DFT results

formula & symmetry & case & functional & result \\
\hline
Cd₂SeTe & P4/nmm, #129 & - & r²SCAN & density of states within about 0.2 eV of the Fermi level 0.217 states/eV per atom \\
Ti₅ZnGa₂ & I4/mmm, #139 & (100)-oriented surface, film thickness 6.0 Å & GGA-PBEsol & density of states within about 0.2 eV of the Fermi level 1.575 states/eV per atom \\
FeW3 & Fm-3m & (110) surface, 6.5 Å film & rVV10 & density of states within about 0.2 eV of the Fermi level 1.016 states/eV per atom; spin polarisation near the Fermi level -0.82 %; largest spin moment on one atom 1.876 μB \\
Ti₆AuGa₅ & Immm, #71 & (001)-oriented surface, film thickness 11.8 Å & GGA-PBEsol & density of states within about 0.2 eV of the Fermi level 0.939 states/eV per atom \\
BaSr₂Mg₂In₂ & R3̄m, #166 & (112̄0)-oriented surface, film thickness 7.8 Å & r2SCAN+SOC & density of states within about 0.2 eV of the Fermi level 1.038 states/eV per atom \\
Nb₂CuC MAX phase & - & (112̄0)-oriented surface, film thickness 6.2 Å & GGA-PBEsol & density of states within about 0.2 eV of the Fermi level 0.749 states/eV per atom \\
Ta₅Cr & C2/m, #12 & (100)-oriented surface, film thickness 9.7 Å & DFT-LDA & density of states within about 0.2 eV of the Fermi level 1.189 states/eV per atom \\
HfAuCuIn & F4̄3m, #216 & (110)-oriented surface, film thickness 9.2 Å & GGA-PBEsol & density of states within about 0.2 eV of the Fermi level 0.472 states/eV per atom \\